Formula  System  Theory  Remark  Result
reaction Rh(cod)(Cp)* + O* → Rh(cyclo[CCHCHCHCH])(cod)* + OH* on Rh(111) precovered with 7.6 O per nm²  1.57 nm² cell, cod: 1,5-cyclooctadiene  harmonic transition-state theory on optB88-vdW//rev-vdW-DF2  the same calculation in rev-vdW-DF2 missed its lab check on clean surfaces' barriers; the layer rearranges into a higher form than its reference, and a lower one may exist; the layer has a lower arrangement that the search missed; the search may have missed a lower arrangement of the layer; may be too fast, as any rise to the separated fragments isn't counted  log10 k_fwd (s⁻¹ per site, unit coverages) at 200 °C 6.8; log10 k_fwd (s⁻¹ per site, unit coverages) at 300 °C 7.9; log10 k_fwd (s⁻¹ per site, unit coverages) at 400 °C 8.6
loss of one H atom from adsorbed CH4 to the Al/Ru-terminated RuAl(110) surface, leaving CH3* and H*  -  harmonic transition-state theory on r2SCAN+rVV10//rev-vdW-DF2  the same calculation in rev-vdW-DF2 missed its lab check on barriers; the slab's lower magnetic state isn't used  log₁₀ of the forward rate constant kf (s⁻¹) at 200 °C 6.6; log₁₀ of the forward rate constant kf (s⁻¹) at 300 °C 7.5; log₁₀ of the forward rate constant kf (s⁻¹) at 400 °C 8.1; log10 of the reverse rate constant in s⁻¹ at 300 °C, per site at unit coverages 5.5; reactive sticking coefficient at 300 °C (log10) -3.5
the reaction Nb(CH3)3Cl2* → Nb(CH3)2Cl2* + CH3* on Si-terminated NbSi2(10-12) precovered with 9.8 H per nm²  1.53 nm² cell  harmonic transition-state theory on r2SCAN+rVV10//rev-vdW-DF2  the same calculation in rev-vdW-DF2 missed its lab check on clean surfaces' barriers; the layer rearranges into a higher form than its reference, and a lower one may exist; may be too fast, as any rise to the separated fragments isn't counted  log₁₀ of the forward rate constant kf (s⁻¹) at 200 °C 12.5; log₁₀ of the forward rate constant kf (s⁻¹) at 300 °C 12.6; log₁₀ of the forward rate constant kf (s⁻¹) at 400 °C 12.8; log10 of the unblocked reaction probability per gas-surface encounter at 300 °C (no blocking by the layer) -3.3
TiI4* dissociation to TiI3* and I* on N(CH3)2-precovered (3.7 nm⁻²), Si-terminated C54-TiSi2(111)  1.36 nm² surface supercell  harmonic transition-state theory on r2SCAN+rVV10//rev-vdW-DF2  the same calculation in rev-vdW-DF2 missed its lab check on clean surfaces' barriers; the surface itself rearranges; the layer rearranges into a higher form than its reference, and a lower one may exist; may be too fast, as any rise to the separated fragments isn't counted  log₁₀ of the forward rate constant kf (s⁻¹) at 200 °C -4.7; log₁₀ of the forward rate constant kf (s⁻¹) at 300 °C -1.8; log₁₀ of the forward rate constant kf (s⁻¹) at 400 °C 0.2; log10 of the unblocked reaction probability per gas-surface encounter at 300 °C (no blocking by the layer) -11.2
reaction C6H6* → cyclo[CCHCHCHCHCH]* + H* on Si-terminated Mo5Si3(110)  -  harmonic transition-state theory on rev-vdW-DF2  this method missed its lab check on barriers  log₁₀ of the forward rate constant kf (s⁻¹) at 200 °C 7.8; log₁₀ of the forward rate constant kf (s⁻¹) at 300 °C 9.0; log₁₀ of the forward rate constant kf (s⁻¹) at 400 °C 9.8; log10 of the reverse rate constant in s⁻¹ at 300 °C, per site at unit coverages 4.4; reactive sticking coefficient at 300 °C (log10) -3.8
reaction Mo(CH2CHCH2)Cp(CO)2* → MoCp(CO)2* + CH2CHCH2* on Mo(321) precovered with 1.8 (Cp) per nm²  1.67 nm² surface supercell  harmonic transition-state theory on rev-vdW-DF2  this method missed its lab check on clean surfaces' barriers; an adsorbate's ring lies on the surface, and has nearly left its metal; it may split as it lands; the barrier may be far too high, as the path may not begin at the reactant's lowest pose; DFT didn't follow the whole path; may be too fast, as any rise to the separated fragments isn't counted  log₁₀ of the forward rate constant kf (s⁻¹) at 200 °C 4.7; log₁₀ of the forward rate constant kf (s⁻¹) at 300 °C 6.4; log₁₀ of the forward rate constant kf (s⁻¹) at 400 °C 7.6
the reaction SiH4* + I* → SiH3* + HI* on Si-terminated TaSi2(10-12) precovered with 6.5 I per nm²  1.53 nm² cell  harmonic transition-state theory on optB88-vdW//rev-vdW-DF2  the same calculation in rev-vdW-DF2 missed its lab check on clean surfaces' barriers; the surface itself rearranges; an adsorbed state may be short-lived; the barrier may be far too high, as the path may not begin at the reactant's lowest pose; the search may have missed a lower arrangement of the layer  log10 k_fwd (s⁻¹ per site, unit coverages) at 200 °C -5.0; log10 k_fwd (s⁻¹ per site, unit coverages) at 300 °C -2.3; log10 k_fwd (s⁻¹ per site, unit coverages) at 400 °C -0.5
(CH3)3CNH2* → CH3C(CH2)(CH3)NH2* + H* on Ru(0001) precovered with 1.3 dmbd nm⁻²  1.59 nm² cell, dmbd: 2,3-dimethylbutadiene  harmonic transition-state theory on rev-vdW-DF2  this method missed its lab check on clean surfaces' barriers; may be too fast, as any rise to the separated fragments isn't counted  log₁₀ of the forward rate constant kf (s⁻¹) at 200 °C 7.3; log₁₀ of the forward rate constant kf (s⁻¹) at 300 °C 8.2; log₁₀ of the forward rate constant kf (s⁻¹) at 400 °C 8.8
reaction Al(N(CH3)2)* → Al* + N(CH3)2* on Al/Cu-terminated η2-CuAl(001) (axes b < c < a)  -  harmonic transition-state theory on r2SCAN+rVV10//rev-vdW-DF2  the same calculation in rev-vdW-DF2 missed its lab check on barriers  log₁₀ of the forward rate constant kf (s⁻¹) at 200 °C 1.6; log₁₀ of the forward rate constant kf (s⁻¹) at 300 °C 3.8; log₁₀ of the forward rate constant kf (s⁻¹) at 400 °C 5.4; log10 of the reverse rate constant in s⁻¹ at 300 °C, per site at unit coverages 7.9
formation of cyclo[CH(CH3)CH2N(CH3)2SiO]* and H* from cyclo[CH(CH3)CH2N(CH3)2SiHO]* on the Ni(111) facet  -  harmonic transition-state theory on rev-vdW-DF2  this method missed its lab check on barriers  log₁₀ of the forward rate constant kf (s⁻¹) at 200 °C 13.0; log₁₀ of the forward rate constant kf (s⁻¹) at 300 °C 13.1; log₁₀ of the forward rate constant kf (s⁻¹) at 400 °C 13.1; log10 of the reverse rate constant in s⁻¹ at 300 °C, per site at unit coverages 10.0
reaction Ti(N(CH3)2)2(NH2)Cl* + H* → Ti(N(CH3)2)2(NH2)* + HCl* on N/Ti-terminated TiN(100)  -  harmonic transition-state theory on rev-vdW-DF2  this method missed its lab check on barriers; the saddle is only one stage's, and another may be higher; freeing the products takes more than this barrier; DFT didn't follow the whole path; a reactant or product has no intact minimum  log10 k_fwd (s⁻¹ per site, unit coverages) at 200 °C -10.4; log10 k_fwd (s⁻¹ per site, unit coverages) at 300 °C -6.1; log10 k_fwd (s⁻¹ per site, unit coverages) at 400 °C -3.0
reaction Cu(P(CH3)3)(Cp)* + O* → Cu(cyclo[CCHCHCHCH])(P(CH3)3)* + OH* on Cu(111)  -  harmonic transition-state theory on optB88-vdW//rev-vdW-DF2  the same calculation in rev-vdW-DF2 missed its lab check on barriers  log10 k_fwd (s⁻¹ per site, unit coverages) at 200 °C 5.1; log10 k_fwd (s⁻¹ per site, unit coverages) at 300 °C 6.4; log10 k_fwd (s⁻¹ per site, unit coverages) at 400 °C 7.4